Simulation summary

crystal  case  method  MBO(Ta–H) for the longer additional inter-reactant bond  net Hirshfeld charge on the first reactant moiety [e]
product complex for the gas-phase ligand-exchange reaction Ta(CH₃)₃Cl₂ + BH₃ → TaH(CH₃)₂Cl₂ + BH₂CH₃  spin multiplicity 1  ωB97X-D3(BJ)  0.30  0.05